Computed values

1. gaseous bis(cyclopentadienyl)iron (FeCp2), Fe atom (bonded to 10 C), isolated molecule: PBEsol ΔSCF on r²SCAN+rVV10 geometries (remark: less sure for a transition metal in a compound) Fe 2p3/2 CLS relative to Fe coordinated to 5 C in an isolated Fe(CO)5 molecule -2.81 eV